Nb₂RuTe₄, slab cut parallel to the (110) plane, thickness ≈ 11 Å, indices referred to the ordered cell, S substituted for the outermost Te by DFT-HSE06 => near-Fermi-level density of states (DOS, window half-width ≈ 0.2 eV) 0.363 states/eV per atom
LiF₂H (No. 166), neutral V_F defect, calculated in a cell of 32 atoms by DFT-HSE06 => calculated widest band gap in the vicinity of the Fermi level 4.323 eV, calculated HOMO-LUMO gap 4.323 eV, total spin moment ms of the cell 1 μ_B, largest atomic spin magnetic moment 0.328 μ_B
La₂PdAs₂ (No. 194), Pt_Pd defect, 1 out of 6 by DFT-HSE06 => near-Fermi-level density of states (DOS, window half-width ≈ 0.4 eV) 0.148 states/eV per atom
GeSiC (No. 8), (010) surface plane, thickness t = 5.0 Å by DFT-HSE06 => work function φ 4.64 eV